Computed values

At the rev-vdW-DF2 level, the reaction Al(CH3)2(Cp)* → Al(CH3)2* + (Cp)* on Al/Cu-terminated η2-CuAl(001) (axes b < c < a) (remark: this method puts whole depositions too far uphill) shows a reaction energy E_rxn, non-interacting separate adsorbates of -0.24 eV.

At the r2SCAN on HSE06 geometries level, the vacancy-Se pair (v_{P}–Se_{P}) in InP (charge +1, spin 1/2, about C1 symmetry, nucleus: Se with 4 In at 2.67 to 3.10 Å, part of the defect, 6.17 Å from the atom with the most spin) (remark: this charge is never the stable one; the isotropic part lacks core polarization; in a test radical the isotropic part was over 25% off the all-electron value) shows an A_iso(⁷⁷Se) of 136 MHz and a ⁷⁷Se anisotropic HFCC A_dip (A∥ = A_iso + 2A_dip) of 4.89 MHz.